Calculated properties

When ordered PbZr0.5Hf0.5O3 in No. 25 (-1% equibiaxial strain in (001)) is calculated with HSE06@PBE, the calculated band gap is 3.23 eV.

When CdB2HfO6 in R-3 (at 1.5 GPa) is calculated with AM05, the calculated band gap is 4.05 eV.

We ran DFT-PBE on sulvanite-type Cu3NbS4 in P-43m and found that its calculated band gap is 1.65 eV.

When 3R-WS2 in R3m (-1.5% biaxial strain in the (0001) plane) is calculated with GW (G0W0@PBE), the calculated band gap is 1.34 eV. When unstrained WS2 (3R, R3m) is measured, the optical gap is 2.07 eV.